Simulation summary

We ran PBE0-D3(BJ) on r2SCAN+rVV10 geometries on the reaction Hf-O + CH3OH → Hf-OCH3 + H-O of one molecule with one Hf-O bond in vitreous HfSiO4 (at one 1.98 Å bond selected for a low transition-state energy, attacked Hf coordinated by 6 O, leaving O by 1 Si and 1 Hf, Hf–O–Si angle 142°) (remark: a learned potential made the glass; the attacked bond doesn't fully break; a higher saddle may lie on the way) and found that its theoretical gap of the cell at Γ (at the transition state) is 6.88 eV.